Simulation summary

According to r2SCAN+rVV10, cubic zinc-blende GaN with 25% of the cations substituted by Ca and 25% by Si (zero pressure, one Ga24Ca12Si12N48 SQS) has an effective coordination number of Ga of 3.7, a mean bond length of Ga of 1.950 Å, an effective coordination number of Si of 3.8, a mean bond length of Si of 1.770 Å, an effective coordination number of Ca of 3.9 and a mean bond length of Ca of 2.251 Å.